DFT results

When the (101̄0) surface plane of hexagonal Ge1 Hf1 Pt1 in P6̄2m (t_film = 17.4 Å) is calculated with r²SCAN, the surface energy per unit area is 2.20 J/m².
When the (100) surface plane of tetragonal Al2 Ga1 N3 in I4̄m2 (t_film = 6.3 Å) is calculated with r²SCAN+D3(BJ), the surface energy per unit area is 2.58 J/m².
When the (010) surface plane of orthorhombic Fe1 Ge1 Mn1 in Pmmn (t_film = 7.5 Å) is calculated with HSE06 (remark: doubtful: it includes the strain energy of another functional's geometry), the surface energy per unit area is 1.24 J/m².
We ran HSE06 on the (110) surface plane of monoclinic Se4 Ti3 in C2/m (t_film = 10.0 Å) (remark: doubtful: it includes the strain energy of another functional's geometry) and found that its surface energy per unit area is 0.62 J/m².
When the (110) surface plane of orthorhombic Ag1 Ca4 Cu1 N2 in Amm2 (t_film = 5.7 Å) is calculated with PBEsol, the surface energy per unit area is 0.97 J/m².
When the (110) surface plane of tetragonal B1 Mg3 N3 in P4/mmm (t_film = 4.4 Å) is calculated with optB88-vdW (remark: doubtful: it includes the strain energy of another functional's geometry), the surface energy per unit area is 0.90 J/m².
When the (110) surface plane of tetragonal Fe1 Ir2 Ti3 in P4/mmm (t_film = 8.2 Å) is calculated with r²SCAN (remark: doubtful), the surface energy per unit area is 2.12 J/m².
When the (100) surface of NbAsO5 in P4/n (6.6 Å film) is calculated with optB86b-vdW (remark: doubtful: it includes the strain energy of another functional's geometry), the surface energy per unit area is 1.04 J/m².
When the (110) surface of MgNiSi in Pnma (10.1 Å film) is calculated with PET-OMat-S (machine-learned potential), the surface energy per unit area is 1.59 J/m².
When the (010) surface plane of monoclinic V4 W5 in C2/m (t_film = 4.3 Å) is calculated with HSE06 (remark: doubtful: it includes the strain energy of another functional's geometry), the surface energy per unit area is 3.39 J/m².
We ran PBEsol on the (10-10) surface of UPdSn in P63/mmc (17.0 Å film) and found that its surface energy per unit area is 1.39 J/m².
We ran LDA on the (101) surface of Ba2TeH2 in I4/mmm (12.4 Å film) (remark: doubtful: it includes the strain energy of another functional's geometry) and found that its surface energy per unit area is 0.58 J/m².
We ran GAM on the (110) surface of Ag5Ga4 in I4/mmm (7.0 Å film) (remark: doubtful: it includes the strain energy of another functional's geometry) and found that its surface energy per unit area is 0.46 J/m².
When the (010) surface plane of monoclinic N2 Sc4 Se3 in C2/m (t_film = 7.3 Å) is calculated with r²SCAN+SOC (remark: doubtful: it includes the strain energy of another functional's geometry), the surface energy per unit area is 1.12 J/m².
When the (101) surface of RbSrSb in P4/nmm (9.3 Å film) is calculated with rSCAN (remark: doubtful: it includes the strain energy of another functional's geometry), the surface energy per unit area is 0.31 J/m².
When the (110) surface plane of tetragonal Al2 Co3 Mo1 in P4/mmm (t_film = 9.7 Å) is calculated with PBEsol, the surface energy per unit area is 2.71 J/m².
When the (010) surface plane of triclinic In1 Sb2 Se1 in P1̄ (t_film = 20.9 Å) is calculated with PET-OMat-S (machine-learned potential), the surface energy per unit area is 0.02 J/m².
We ran HSE06 on the (112̄0) surface plane of trigonal Cu1 Se2 Y1 in P3m1 (t_film = 4.0 Å) and found that its surface energy per unit area is 0.46 J/m².
When the (010) surface of Mg2Au3Cu in Cmmm (20.2 Å film) is calculated with MS-B86bl (remark: doubtful: it includes the strain energy of another functional's geometry), the surface energy per unit area is 0.94 J/m².
When the (10-10) surface of CaVGe3 in P63/mmc (5.3 Å film) is calculated with PBEsol, the surface energy per unit area is 1.05 J/m².
We ran r²SCAN+SOC on the (111) surface of PtGe2 in Fm-3m (10.4 Å film) and found that its surface energy per unit area is 0.63 J/m².
We ran WC on the (110) surface plane of monoclinic In8 Sn3 in C2/m (t_film = 8.7 Å) (remark: doubtful: it includes the strain energy of another functional's geometry) and found that its surface energy per unit area is 0.47 J/m².
When the (001) surface plane of monoclinic Au1 Ba8 In2 in C2/m (t_film = 22.7 Å) is calculated with r²SCAN+D4+SOC (remark: doubtful: it includes the strain energy of another functional's geometry), the surface energy per unit area is 0.49 J/m².
We ran r²SCAN+rVV10 on the (010) surface plane of orthorhombic Cr1 Rh2 in Cmcm (t_film = 13.7 Å) (remark: doubtful: it includes the strain energy of another functional's geometry) and found that its surface energy per unit area is 3.36 J/m².
When the (001) surface plane of perovskite LaYO₃ (t_film = 11.7 Å) is calculated with HISS (remark: doubtful: it includes the strain energy of another functional's geometry), the surface energy per unit area is 1.25 J/m².
We ran r²SCAN+SOC on the (100) surface plane of tetragonal In2 Pt1 Sc1 in I4/mmm (t_film = 11.2 Å) (remark: doubtful: it includes the strain energy of another functional's geometry) and found that its surface energy per unit area is 0.95 J/m².
When the (010) surface plane of sigma-Ni₂P₂O₇ (t_film = 4.9 Å) is calculated with CHGNet 0.3.0 (machine-learned potential) (remark: not the ground state), the surface energy per unit area is 0.39 J/m².
We ran r²SCAN on the (100) surface of V8Cr in I4/mmm (4.4 Å film) and found that its surface energy per unit area is 2.70 J/m².
We ran r²SCAN on the (110) surface plane of tetragonal Al5 Co1 Ni2 Ru2 in P4/mmm (t_film = 6.2 Å) and found that its surface energy per unit area is 2.13 J/m².
We ran r²SCAN on the (110) surface plane of tetragonal Au2 In1 Mg3 in P4/mmm (t_film = 9.4 Å) and found that its surface energy per unit area is 0.78 J/m².
When the (101) surface plane of tetragonal Br2 Cl4 Pt1 Tl2 in I4/mmm (t_film = 11.4 Å) is calculated with HSE06, the surface energy per unit area is 0.04 J/m².
We ran HISS on the (112̄0) surface plane of trigonal Ba1 P2 Pd2 Sr1 in P3̄m1 (t_film = 8.3 Å) (remark: doubtful: it includes the strain energy of another functional's geometry) and found that its surface energy per unit area is 0.95 J/m².